Computed values

| Crystal | Space group | Method | Volume [Å³ per atom] |
|---|---|---|---|
| tetragonal PbSiP2 | I-42d, no. 122 | r2SCAN meta-GGA | 22.6 |
| monoclinic V8CrW intermetallic | C2/m, no. 12 | MACE-MPA-0 (machine-learned potential) | 13.4 |